DFT results

N solute at the (101̄3)[12̄10] symmetrical tilt grain boundary in hcp Ru, one solute atom per 0.67 nm² / PBEsol (remark: the same calculation in r2SCAN missed its lab check) / energy change on moving the solute from an interstitial site in bulk Ru to the most stable segregation site: -1.34 eV